Calculated properties

When CaLaAu$_{2}$ intermetallic (space group Fm-3m) is calculated with r2SCAN meta-GGA, the R at λ = 450 nm is 21 %, the R at λ = 550 nm is 63 %, the R at λ = 633 nm is 67 % and the R at λ = 650 nm is 66 %.
When the barium palladium phosphide Ba$_{3}$PdP$_{4}$ (space group Immm) is calculated with r2SCAN+rVV10, the ⟨V$_{Bader}$⟩(Ba) is 28.4 Å³, the ⟨V$_{Bader}$⟩(Pd) is 23.6 Å³ and the ⟨V$_{Bader}$⟩(P) is 27.3 Å³.